compound & case & theory & remark & minimum segregation energy over all sites, relative to a substitutional site in bulk Ru (negative if bound) [eV] \\
\hline
Pd at the (11-22)[1-100] symmetric tilt grain boundary in hcp Ru & one solute atom per 0.95 nm² & DFT (PBEsol) & the same calculation in r2SCAN missed its lab check & -0.23 \\